Calculated properties

Crystal; Space group; Method; Crystal density [g/cm3]; Energy above the convex hull of competing phases [meV atom⁻¹]; Atomisation energy per atom [eV per atom]; DOS at E_F [per eV per atom]
AlSi₂₈C₃; I4̄3m, #217; r2SCAN meta-GGA; 2.44; 205; 4.76; 0.14